Simulation summary

r²SCAN+rVV10 run on SiMe3F adsorbed on Si(100)-(2×1), with one H on each dimer atom, associative (non-dissociative) adsorption at 0.85 nm⁻² finished: smallest interatomic distance between non-bonded adsorbate H and surface H atoms = 2.29 Å